First-principles data

adsorbate-free Al(111), surface Al atom (bonded to 9 Al, and to Al of the adsorbate; level with the adsorbate-free surface's top heavy atom; one of 3 alike) beside the adsorbed product of the step AlMe2* → AlMe* + Me* (earlier: AlMe3 monomer dissociates at its bond to Me), coverage 0.91 × 10¹⁴ cm⁻² by r²SCAN ΔSCF on r²SCAN+rVV10 geometries (remark: its lab check passed, but had no case like this; the product may have lower forms) => Al 2p3/2 BE (vs. E_F, one-point calibration to experiment) 72.42 eV, Al 2p3/2 CLS relative to the substrate component -0.23 eV, Al 2p3/2 BE shift from the substrate line (initial-state part only) -0.22 eV, screening component of the substrate-referenced aluminum 2p3/2 binding-energy shift -0.01 eV